Calculated properties

thermal ALD MoSi2 (substrate: hexagonal MoSi2(10-11), termination: Si, pulse order: MoF5, SiH2I2), doses: 10 Pa for 2 s then 100 Pa for 10 s, with 5 s purges by a mean-field microkinetic model on r2SCAN+rVV10//rev-vdW-DF2 (worse than guessing on published processes) (remark: this model missed its lab check; some by-products' volatility is assumed; saturation is unsure, as dense layers rebuild the surface; no growth of MoSi2; that may be false, as this functional puts deposition too far uphill) → net growth per cycle (GPC) of Mo at 200 °C 0.00 atoms/nm², net growth per cycle (GPC) of Si at 200 °C 0.00 atoms/nm², net growth per cycle (GPC) of Mo at 300 °C 0.00 atoms/nm², net growth per cycle (GPC) of Si at 300 °C 0.00 atoms/nm²